Within ωB97M-V//ωB97X-D3(BJ), gaseous OSiMe3 (name: trimethylsiloxyl radical) is found to have an O 2p component of the MO hosting the attached electron after geometry relaxation of the anion of 77 %, a C 2p component of the MO hosting the attached electron after geometry relaxation of the anion of 15 % and an excess-electron orbital RMS radius (optimised anion) of 1.5 Å.
Within ωB97M-V//ωB97X-D3(BJ), gaseous CdO (name: cadmium monoxide) is found to have an O 2p component of the MO hosting the attached electron after geometry relaxation of the anion of 94 %, an excess-electron orbital weight outside the occupied free-atom shells (relaxed anion) of 5 % and an excess-electron orbital RMS radius (optimised anion) of 1.1 Å.
gaseous CO2 (name: carbon dioxide) was studied in ωB97M-V//ωB97X-D3(BJ) (remark: the ion is at best metastable), where its O 2p component of the MO hosting the attached electron after geometry relaxation of the anion equals 37 %, its C 2p component of the MO hosting the attached electron after geometry relaxation of the anion equals 23 %, its C 2s component of the MO hosting the attached electron after geometry relaxation of the anion equals 20 %, its excess-electron orbital weight outside the occupied free-atom shells (relaxed anion) equals 20 % and its excess-electron orbital RMS radius (optimised anion) equals 1.8 Å.
Within ωB97M-V//ωB97X-D3(BJ), gaseous SbO2(OH) (name: hydroxodioxoantimony) is found to have an O 2p component of the MO hosting the attached electron after geometry relaxation of the anion of 68 %, a Sb 5s component of the MO hosting the attached electron after geometry relaxation of the anion of 14 %, a Sb 5p component of the MO hosting the attached electron after geometry relaxation of the anion of 12 %, an excess-electron orbital weight outside the occupied free-atom shells (relaxed anion) of 6 % and an excess-electron orbital RMS radius (optimised anion) of 1.8 Å.
gaseous MnOBr2 (name: dibromooxomanganese) was studied in ωB97M-V//ωB97X-D3(BJ) (remark: spin-contaminated), where its O 2p component of the MO hosting the attached electron after geometry relaxation of the anion equals 33 %, its Mn 3d component of the MO hosting the attached electron after geometry relaxation of the anion equals 33 %, its Br 4p component of the MO hosting the attached electron after geometry relaxation of the anion equals 30 % and its excess-electron orbital RMS radius (optimised anion) equals 2.0 Å.
Within ωB97M-V//ωB97X-D3(BJ), gaseous IrO2Cl (name: chlorodioxoiridium) is found to have an O 2p component of the MO hosting the attached electron after geometry relaxation of the anion of 51 %, an Ir 5d component of the MO hosting the attached electron after geometry relaxation of the anion of 47 % and an excess-electron orbital RMS radius (optimised anion) of 1.4 Å.
gaseous TeO2(OH)2 (name: dihydroxodioxotellurium) was studied in ωB97M-V//ωB97X-D3(BJ), where its O 2p component of the MO hosting the attached electron after geometry relaxation of the anion equals 59 %, its Te 5s component of the MO hosting the attached electron after geometry relaxation of the anion equals 18 %, its Te 5p component of the MO hosting the attached electron after geometry relaxation of the anion equals 16 %, its excess-electron orbital weight outside the occupied free-atom shells (relaxed anion) equals 5 % and its excess-electron orbital RMS radius (optimised anion) equals 1.9 Å.
Within ωB97M-V//ωB97X-D3(BJ), gaseous SbO2F (name: fluorodioxoantimony) is found to have an O 2p component of the MO hosting the attached electron after geometry relaxation of the anion of 68 %, a Sb 5s component of the MO hosting the attached electron after geometry relaxation of the anion of 14 %, a Sb 5p component of the MO hosting the attached electron after geometry relaxation of the anion of 10 %, an excess-electron orbital weight outside the occupied free-atom shells (relaxed anion) of 4 % and an excess-electron orbital RMS radius (optimised anion) of 1.7 Å.
Within ωB97M-V//ωB97X-D3(BJ), gaseous OEt (name: ethoxyl radical) is found to have an O 2p component of the MO hosting the attached electron after geometry relaxation of the anion of 80 %, a H 1s component of the MO hosting the attached electron after geometry relaxation of the anion of 17 % and an excess-electron orbital RMS radius (optimised anion) of 1.3 Å.